Simulation summary

compound & symmetry & functional & computed smallest direct gap [eV] \\
\hline
tetragonal ordered Ge$_{0.25}$Si$_{0.75}$ & P$\bar{4}$m2 & SCAN & 0.875 \\